Simulation summary

tetragonal IrZr2 [I4/mcm], (101) surface, d_slab = 4.3 Å by LDA (remark: doubtful: it includes the strain energy of another functional's geometry) => surface energy 2.20 J/m²
trigonal SnO2 [P3221], (0001) surface, d_slab = 8.3 Å by PBEsol => surface energy 0.52 J/m²